Computed values

crystal; symmetry; system; theory; remark; result
hydroxylated (-111) surface of monoclinic HfO2 with 2.3 terminal and 2.3 bridging OH groups per nm²; -; "C atom (in C8H13HfO; bonded to H, 2 C and Hf; one of 4 alike) of the adsorbed product of the step O-H* + Hf(MeCp)2Me(OMe) → O-Hf(MeCp)Me(OMe)* + MeCpH, 0.76 nm⁻² coverage"; r²SCAN ΔSCF on r²SCAN+rVV10 geometries; "not checked against measurements; the product may have lower forms"; "core-level C 1s binding-energy shift (relative to C bonded to H, 2 C and Hf in gaseous Hf(MeCp)2Me(OMe), 1.42, 1.42 and 2.50 Å from its heavy neighbours) -0.20 eV; initial-state part of the C 1s shift (relative to C bonded to H, 2 C and Hf in gaseous Hf(MeCp)2Me(OMe), 1.42, 1.42 and 2.50 Å from its heavy neighbours) 0.57 eV; final-state (screening) part of the C 1s shift (relative to C bonded to H, 2 C and Hf in gaseous Hf(MeCp)2Me(OMe), 1.42, 1.42 and 2.50 Å from its heavy neighbours) -0.77 eV"
hydroxylated alpha-Al2O3 (0001) carrying 15.3 × 10¹⁴ bridging OH/cm²; -; "loss peak (mostly the O-H stretch of OH bonded to two Al; the lower in wavenumber of 2 such) in the infrared difference spectrum (after less before, reacting groups only, field normal to the surface, 20 cm-1 line width) of the step O-H* + SiH3(NSi2H6) → O-SiH3* + disilazane, 1.4 nm² supercell"; r²SCAN+rVV10; "not checked against measurements; the product may have lower forms"; IR intensity loss per cell (equivalent single line of the same peak height) 7.4 km/mol
solid Ga(thf)Cl3; -; P21/m phase, molecular solid, 2 formula units in each primitive cell; r²SCAN-D4//rev-vdW-DF2; "the same calculation in rev-vdW-DF2 missed its lab check on differences between like compounds; melting and decomposition are ignored; this method overstates metal-organics' vapor pressures, on average over tenfold"; "log10 VP (Pa, 25 °C) 0.4; log10 VP (Pa, 50 °C) 1.5; log10 VP (Pa, 100 °C) 3.3; log10 VP (Pa, 150 °C) 4.7; equilibrium sublimation temperature at p = 1 Torr 338 K"
Al; Fm-3m; free-standing 1.79 nm thick (100) film, 9 atomic layers, 300 K, current along [001]; r2SCAN; not checked against measurements; "ballistic Landauer conductance per width 32.1 G₀/nm; ballistic Landauer conductance per cross-sectional area G/A 1.39 ×10¹⁵ S/m²; specific ballistic conductance (G/A) divided by its bulk value 0.939; σ/σ_bulk in the constant relaxation time approximation with τ = τ_bulk 0.904"
amorphous Ga2O3; -; "Ga atom (neighbours O at 1.87, 1.88, 1.91 and 2.05 Å; nearest metal Ga at 2.75 Å; 1.94 Å from the defect) at an O vacancy holding one H (charge 0; as H on metal; the missing O was bonded to 3 Ga; nearest metals Ga at 1.8 Å, Ga at 1.9 Å, Ga at 2.1 Å, Ga at 3.1 Å and Ga at 3.3 Å)"; r2SCAN; "a learned potential made the glass; this form is never the stable one in HSE06"; "site-projected s spin magnetisation (PAW sphere) 0.044 electrons; atomic p spin population (PAW sphere) 0.045 electrons; net spin of d character in the atom's projector augmented-wave sphere 0.009 electrons"
rutile SnO2; P42/mnm; Al on Sn's site, charge +1, spin 1, about C1 symmetry, nucleus: Sn with 6 O at 2.02 to 2.24 Å, 2.24 Å from the atom with the most spin; DD-PBE0 on HSE06 geometries; the isotropic part lacks core polarization; "a_iso(¹¹⁹Sn) 50.0 MHz; axial component b of the tin-119 hyperfine tensor (A∥ = A_iso + 2b) 2.74 MHz"
bare cobalt(0001) versus amorphous SiO2, OH coverage 4.1 nm⁻²; -; "initial uptake of HfCl4 after the inhibitor bis(dimethylamino)dimethylsilane (100 Pa; a full layer wherever it stays), precursor pressure at the surface 10 Pa"; transition-state theory on optB88-vdW//r²SCAN+rVV10 (no better than guessing on published processes); "r2SCAN+rVV10 missed its lab check on sticking probabilities; first steps on ideal surfaces, not a film's selectivity; one patch of a glass that a learned potential made; the limits are for a further step that takes 1 s or no time; the slab has a lower form; this approach missed its lab check on selectivity; uptake on Co(0001) may be too high; uptake on SiO2 is rough"; "lower limit of log10 of the uptake-rate ratio Co(0001)/SiO2 at 350 °C -1.2; upper limit of the log10 uptake-rate ratio Co(0001)/SiO2 at 350 °C 0.9"
(0001)-oriented 4H-SiC bearing a single OH on every first-layer Si, following ligand exchange of OH for F at an areal density of 12.2 × 10¹⁴ cm⁻²; -; reaction OH(surface) + 1/2 F2(g) → F(surface) + 1/2 O2(g) + 1/2 H2(g), surface unit cell of 0.98 nm²; rev-vdW-DF2//r²SCAN+rVV10; "r2SCAN+rVV10 missed its lab check on metals; a rebuilt layer, which a real surface needn't reach; on the hexagonally stacked one of this polytype's two terraces; the starting surface has a lower form"; mean ΔE_rxn from zero up to this coverage -0.50 eV
electron-induced heterolytic cleavage CH2FCl → CH2F⁺ + Cl⁻ in the gas phase; -; -; r²SCAN-D4//ωB97X-D3(BJ); not checked against measurements; 0 K thermochemical threshold energy 9.16 eV
α-cristobalite SiO2(101) with 4.9 single Si-OH groups per nm²; -; "reaction O-HfI3* + NH3 → O-HfI2(NH2)* + HI (co-reactant's ligand exchange; following O-H* + HfI4 → O-HfI3* + HI; the grafted Hf is bonded to one O and one OH of the surface), surface cell area 1.63 nm²"; RPBE//r²SCAN+rVV10; "r2SCAN+rVV10 missed its lab check on barriers; a lower path may exist"; "activation barrier from the adsorbed state 1.76 eV; ETS − E(separated reactants) 1.04 eV; Eb,rev referenced to the adsorbed products 0.52 eV; energetic span δE, max(Ej − Ei) with state j after state i, desorption included 1.76 eV"
O vacancy near the interface of monoclinic ZrO2(001) on amorphous SiO2; -; a-SiO2 side, 4.9 Å from interface 1, site with 2 Si nearest neighbors; r2SCAN; "one site in one model; the same calculation in HSE06 missed its lab check"; U_eff (q = +1) -0.52 eV
polar orthorhombic (Pca21) HfO2 with In on 6.25% of the cation sites and Nb on 6.25% of the cation sites; -; 0 GPa, Hf28In2Nb2O64 quasirandom supercell, single configuration; HSE06 on r²SCAN+rVV10 geometries; not checked against measurements; computed E_gap (counting any defect levels) 4.7 eV
amorphous In-Ga mixed oxide with a molar In-to-Ga ratio of 3:1; -; "In atom (bonded to 6 O; 3.70 Å from the defect) at an O vacancy (charge +2; the missing O was bonded to 3 In; nearest metals In at 2.2 Å, In at 2.3 Å, In at 2.3 Å, In at 3.6 Å and In at 3.6 Å)"; r2SCAN; "such values missed their lab check, which had only other elements; a learned potential made the glass"; "C_Q (e²qQ/h) of ¹¹⁵In 181 MHz; quadrupole asymmetry parameter η 0.77"
the reaction RuO(dmpd)* → Ru(dmpd)* + O* on Ru(10-15); -; dmpd: 2,4-dimethylpentadienyl; optB88-vdW//rev-vdW-DF2; this method puts whole depositions too far uphill; reaction energy relative to isolated adsorbed species, without coadsorbate interactions -0.56 eV
first transition state (TS1) for breaking the Si-N bond of the Si3N4 model cluster Si(NH2)3-NH2 with H2SO4 in water; -; "3 further explicit waters, etchant at 1 mol/L, its parts already together, associative path; at this point: Si-O forms"; ωB97M-V/SMD//B3LYP-D4; -; "Wiberg bond index of the Si–N bond to the leaving group 0.58; intrinsic atomic orbital partial charge on the central silicon atom 1.75 e; IAO partial charge of the leaving nitrogen atom -0.79 e; Wiberg bond index (WBI) for the incipient Si–O bond 0.24"
cubic In2O3; -; titanium–oxygen complex (Ti(In)–O(i)), charge 0, spin 1/2, on the In site with 6 O at a mean 2.19 Å, about C1 symmetry, nucleus: O with 1 Ti at 1.95 Å, 1 O at 2.04 Å and 2 In at 2.12 to 2.23 Å, 2.04 Å from the atom with the most spin; r²SCAN on HSE06 geometries; this charge is never the stable one; "¹⁷O quadrupole coupling constant -4.13 MHz; ∫(ρ↑ − ρ↓) dV over the atom's Voronoi cell 0.448 electrons"